DFT results

crystal	symmetry	system	functional	work function [eV]	experiment
Pr<sub>2</sub>Zn<sub>6</sub>Ge<sub>3</sub>	No. 189	(11-21)-oriented surface, terminated by half a plane of Zn, with 4 Zn beneath	r2SCAN	4.00	-
LaRh<sub>2</sub>Si<sub>2</sub>	No. 139	(101)-oriented surface, terminated by half a plane of La, with Rh beneath	r2SCAN	2.68	-
LaPtO<sub>3</sub>	No. 57	(010)-oriented surface, LaO<sub>2</sub>-terminated, with Pt beneath	r2SCAN	4.83	-
Zr3TiN	C2/m	(010) surface, ending in ZrTiN over Zr	r2SCAN	3.30	-
Mn<sub>3</sub>Al<sub>2</sub>B<sub>2</sub>	No. 65	(010)-oriented surface, terminated by half a plane of Mn, with Al beneath	r2SCAN	3.91	-
Si3C	P-4m2	(100) surface, ending in 2 Si over SiC	r2SCAN	5.24	-
NbAs (niobium arsenide)	No. 109	(103)-oriented surface, As-terminated, with NbAs beneath	r2SCAN	4.84	-
beta-PdZn	No. 123	(100)-oriented surface, Zn-terminated, with Pd beneath	r2SCAN	3.38	-
ordered Ta<sub>0.5</sub>Nb<sub>0.5</sub>C	No. 166	(0001)-oriented surface, terminated by half a plane of Nb, with C beneath	r2SCAN	3.33	-
L10 CuAu	-	(100)-oriented surface, terminated by half a plane of Au, with Cu beneath	r2SCAN	4.86	-
CaNi5Si2	Immm	(011) surface, ending in Ni over Si	r2SCAN	4.47	-
ordered SrSn<sub>0.5</sub>Ge<sub>0.5</sub>	No. 11	(001)-oriented surface, Sr-terminated, with Ge beneath	r2SCAN	2.13	-
MgZrZnIn	No. 47	(010)-oriented surface, ZrZn-terminated, with MgIn beneath	r2SCAN	3.80	-
CaGa<sub>2</sub>	No. 194	(10-10)-oriented surface, terminated by half a plane of Ca, with Ga beneath	r2SCAN	3.08	-
Ba2Ca3Mg2	Cmmm	(110) surface, ending in Ca over Ba	r2SCAN	2.77	-
Ba4Si23	Pm-3n	(110) surface, ending in 2 Si over 2 Si and Si	r2SCAN	4.06	-
YRh<sub>3</sub>B<sub>2</sub>	No. 191	(0001)-oriented surface, terminated by half a plane of Rh, with YB<sub>2</sub> beneath	r2SCAN	4.10	-
Sc<sub>4</sub>P<sub>3</sub>S	No. 65	(201)-oriented surface, Sc<sub>4</sub>P<sub>3</sub>S-terminated, with Sc<sub>4</sub>P<sub>3</sub>S beneath	r2SCAN	3.66	-
Mg2TiRh5B2	P4/mbm	(100) surface, ending in B over Rh	r2SCAN	4.89	-
ScNiC<sub>2</sub>	No. 129	(100)-oriented surface, ScNiC<sub>2</sub>-terminated, with ScNiC<sub>2</sub> beneath	r2SCAN	3.74	-
LaMo<sub>6</sub>Se<sub>4</sub>S<sub>4</sub>	No. 1	(001)-oriented surface, La-terminated, with Se and MoS beneath	r2SCAN	1.86	-
ZrCuGeAs	P4/nmm	(001) surface, ending in As over Zr	r2SCAN	5.19	-
Hf (hafnium)	No. 194	(10-12)-oriented surface, Hf-terminated, with 2 Hf beneath	r2SCAN	4.07	Hf (Im-3m): work function = 3.53 eV (above the allotropic transition point)
NiPd<sub>4</sub>Al	No. 65	(110)-oriented surface, Pd-terminated, with Al beneath	r2SCAN	4.57	-
B2 TiIr	-	(111)-oriented surface, terminated by half a plane of Ir, with Ti beneath	r2SCAN	4.18	-
AuBe5-type HfNi<sub>5</sub>	-	(110)-oriented surface, terminated by 2 Ni, with HfNi<sub>3</sub> beneath	r2SCAN	4.24	-
tetragonal CrAg6SiO8(001) surface	I41/amd	4 Ag termination above 4 O	r2SCAN	4.34	-
SrAg<sub>4</sub>Sb<sub>2</sub>	No. 166	(0001)-oriented surface, Ag-terminated, with Ag and Sb beneath	r2SCAN	3.53	-
Nb<sub>4</sub>Fe<sub>2</sub>N	No. 227	(110)-oriented surface, Fe-terminated, with 2 Nb beneath	r2SCAN	3.85	-
Zr<sub>2</sub>CuSi<sub>4</sub>	No. 63	(110)-oriented surface, Zr-terminated, with Si, Si and Cu beneath	r2SCAN	3.84	-
LiGaGe	No. 186	(10-11)-oriented surface, Li-terminated, with Ga beneath	r2SCAN	3.42	-
Ba<sub>5</sub>Al<sub>5</sub>Sn	No. 187	(10-11)-oriented surface, terminated by Ba (out of BaAl), with half a plane of Ba and Al<sub>3</sub>Sn beneath	r2SCAN	2.01	-